{"compound": "Me-amd adsorbed on Ru(10-15) precovered with 13.3 O per nm²", "system": "1.35 nm² cell, Me-amd: N,N'-dimethylacetamidinate", "method": "rev-vdW-DF2", "remark": "the layer rearranges into a higher form than its reference, and a lower one may exist; the search may have missed a lower arrangement of the layer", "shortest bond from adsorbate N to surface Ru [Å]": 2.06, "longest C-N bond length within the adsorbate [Å]": 1.47, "C-C bond length within the adsorbate [Å]": 1.51}